Calculated properties

hexagonal La2O3, Al_La–Al_La complex, charge 0, Ci but nearly C2h symmetry by HSE06 at r2SCAN's lattice → mean distance from Al to 3 O neighbours (for the other of the defect's two Al) 1.782 Å, mean distance from Al to 3 O neighbours (for one of the defect's two Al) 1.782 Å